Simulation summary

Compound, Symmetry, Method, Quadrupole coupling size (Ti) [MHz], Highest NQR line (Ti) [MHz], Field gradient Vzz (P) [×10²¹ V/m²], Field gradient's asymmetry (P)
TiHfP, "Pnma, no. 62", DFT (r2SCAN), 7.78, 1.66, 2.53, 0.11